{"formula": "WTiS2Se2", "sg": "P3m1", "xc": "rev-vdW-DF2", "DOS within ~0.2 eV of EF [states/eV per atom]": 0.325}
{"formula": "CoPtAl2", "sg": "Fm-3m", "xc": "DFT-r2SCAN", "DOS within ~0.2 eV of EF [states/eV per atom]": 0.192, "⟨vF⟩ [10⁵ m/s]": 9.873, "spin polarization near the Fermi level [%]": 40.49, "Hill-averaged shear modulus GH [GPa]": 92.17, "Hill-averaged Young's modulus [GPa]": 236.9, "elastic constant C11 [GPa]": 266.1}
{"formula": "VRe4", "sg": "Fmmm", "xc": "r2SCAN+rVV10", "DOS within ~0.2 eV of EF [states/eV per atom]": 0.854}
{"formula": "NbSiC2", "sg": "P3m1", "case": "+1.5% uniaxial strain along [1-100], other dimensions held", "xc": "DFT-PBEsol", "DOS within ~0.2 eV of EF [states/eV per atom]": 0.230, "E_strain [meV/atom]": 2.824, "tension-positive uniaxial stress [GPa]": 5.099}
{"formula": "AuCuPb4Sn4", "sg": "C2", "case": "under biaxial strain of +2% in the (001) plane, other dimensions fixed", "xc": "DFT-PBE", "DOS within ~0.2 eV of EF [states/eV per atom]": 0.504, "E_strain [meV/atom]": 5.966, "direction-averaged in-plane stress σip (positive for tension) [GPa]": 1.782}
{"formula": "Ta2NbC3", "sg": "Immm", "xc": "DFT-r2SCAN", "DOS within ~0.2 eV of EF [states/eV per atom]": 0.305}
{"formula": "cubic Laves phase LuAl2", "sg": "Fd-3m", "xc": "DFT-PBEsol", "DOS within ~0.2 eV of EF [states/eV per atom]": 0.589}
{"formula": "hcp Cu", "xc": "WC", "DOS within ~0.2 eV of EF [states/eV per atom]": 0.326, "⟨vF⟩ [10⁵ m/s]": 9.562}
{"formula": "TiTa", "sg": "Cmmm", "case": "-1.2% uniaxial strain parallel to [100]", "xc": "DFT-PBE", "DOS within ~0.2 eV of EF [states/eV per atom]": 1.795, "⟨vF⟩ [10⁵ m/s]": 3.484, "E_strain [meV/atom]": 0.444, "tension-positive uniaxial stress [GPa]": -0.867}
{"formula": "Mo2NbN3", "sg": "P-6", "xc": "WC", "DOS within ~0.2 eV of EF [states/eV per atom]": 0.806}
{"formula": "AsGaSe2Te", "sg": "R3m", "xc": "vdW-DF-C09", "DOS within ~0.2 eV of EF [states/eV per atom]": 0.155}
{"formula": "TaInS2", "sg": "P6_3/mmc", "xc": "DFT-PBE", "DOS within ~0.2 eV of EF [states/eV per atom]": 0.405}
{"formula": "TaN", "sg": "P6_3/mmc", "xc": "DFT-r2SCAN", "DOS within ~0.2 eV of EF [states/eV per atom]": 0.239, "⟨vF⟩ [10⁵ m/s]": 5.065}
{"formula": "AgY", "sg": "Pm-3m", "xc": "rSCAN", "DOS within ~0.2 eV of EF [states/eV per atom]": 0.597, "⟨vF⟩ [10⁵ m/s]": 5.972}
{"formula": "Mo", "sg": "Fm-3m", "xc": "DFT (LDA)", "DOS within ~0.2 eV of EF [states/eV per atom]": 1.202, "⟨vF⟩ [10⁵ m/s]": 5.730}
{"formula": "Nb2SnO6", "sg": "P-3m1", "case": "on the lattice of Nb2TiO6", "xc": "DFT-PBEsol", "remark": "doubtful", "DOS within ~0.2 eV of EF [states/eV per atom]": 0.246}
{"formula": "PbNi2O3", "sg": "Cmmm", "case": "at p = 6 GPa", "xc": "WC", "DOS within ~0.2 eV of EF [states/eV per atom]": 0.674, "spin polarization near the Fermi level [%]": -30.65, "maximum site-projected spin moment [μB]": 0.250}
{"formula": "TaNb2N3", "sg": "P-6m2", "xc": "DFT (LDA)", "DOS within ~0.2 eV of EF [states/eV per atom]": 0.102}
{"formula": "AgPd2AuIn2", "sg": "P3m1", "case": "(11-20) in-plane biaxial strain of -0.8%", "xc": "DFT-PBEsol", "DOS within ~0.2 eV of EF [states/eV per atom]": 0.384, "E_strain [meV/atom]": 1.404, "direction-averaged in-plane stress σip (positive for tension) [GPa]": -1.616}
{"formula": "HfRuNiSi2", "sg": "I-4m2", "xc": "DFT (LDA)", "DOS within ~0.2 eV of EF [states/eV per atom]": 0.481}
{"formula": "Sb4As3I3", "sg": "Cm", "case": "+3% uniaxial strain along [001]", "xc": "DFT (LDA)", "DOS within ~0.2 eV of EF [states/eV per atom]": 0.187}
{"formula": "fcc Al", "xc": "rSCAN", "DOS within ~0.2 eV of EF [states/eV per atom]": 0.369, "energy relative to the P63/mmc phase [meV/atom]": -17.62}
{"formula": "stannite-type Cu2FeSnSe4", "case": "-1.5% uniaxial strain parallel to [110]", "xc": "DFT-PBEsol", "DOS within ~0.2 eV of EF [states/eV per atom]": 0.457, "spin polarization near the Fermi level [%]": -45.04, "maximum site-projected spin moment [μB]": 2.971, "E_strain [meV/atom]": 1.003, "tension-positive uniaxial stress [GPa]": -0.905}
{"formula": "Ba2InVO6", "sg": "P4/mmm", "xc": "DFT-PBEsol", "DOS within ~0.2 eV of EF [states/eV per atom]": 0.082, "Hill-averaged shear modulus GH [GPa]": 81.91, "Hill-averaged Young's modulus [GPa]": 205.8, "elastic constant C11 [GPa]": 260.1, "elastic constant C12 [GPa]": 91.93, "elastic constant C13 [GPa]": 82.62}